r2SCAN+rVV10 gives a Br atom (bonded to Si; one of 4 alike) of gaseous silicon tetrabromide (SiBr4) (free gas-phase molecule) a bond length Br-Si of 2.19 Å.

r2SCAN+rVV10 predicts that a Br atom (bonded to Si of the surface; one of 2 alike) of reacted Br2 (split into 2 × Br (on Si)) on bare NiSi(010), in the setting Pnma, whose b is the shortest axis (coverage 0.89 per nm²) (remark: the thin slab distorts; the surface is metastable, as it has a lower form; other products may be lower) has a bond length Br-Si (to the surface) of 2.26 Å and a height above the adsorbate-free surface's top heavy atom of 2.2 Å.